Q: What does rev-vdW-DF2 give for an adlayer of PhMe on Mo(110) (1.75 nm² surface supercell) (remark: a forced packing, past saturation)?
A: The work function (2.9 per nm²) is 3.35 eV and the mean Bader charge per adsorbate (2.9 per nm²) is -1.01 e.